Calculated properties

m-hafnium(IV) oxide, substitutional tungsten on the hafnium site adjacent to substitutional lanthanum on the hafnium site (W_Hf–La_Hf), charge -1, spin 1, about C1 symmetry, nucleus: Hf with 7 O at 2.05 to 2.26 Å, 3.4 Å from the atom with the most spin by r²SCAN on HSE06 geometries (remark: hardly checked against measurements for such a metal; the isotropic part lacks core polarization) → ¹⁷⁷Hf isotropic hyperfine parameter a_iso 6.74 MHz, dipolar ¹⁷⁷Hf hyperfine coupling constant T (A∥ = a_iso + 2T) -0.21 MHz